Formula  Space group  Case  Functional  Remark  Result  observed
orthorhombic Ti₂CSi  #31  (100)-oriented surface, 4.5 Å thin film  GGA-PBEsol  -  density of states N(E) averaged over approximately EF ± 0.2 eV 0.728 states/eV per atom  -
SnSiO4  Cmmm  (010) surface, 6.5 Å film  PBE+D3(BJ)  doubtful: it includes the strain energy of another functional's geometry  E_surf 1.3 J/m²  -
rhombohedral FeLaO₃  -  -  BLYP  -  magnetization M 0.6 μB per atom  FeLaO3 (orthorhombic perovskite, Pnma): saturation moment per atom = 0.0088 μB (single crystal, in a saturating field, weak ferromagnetic moment of canted antiferromagnet)
orthorhombic PbSiO₄  #31  (100)-oriented surface, 7.5 Å thin film  GGA-PBE  -  ionisation energy 6.3 eV  -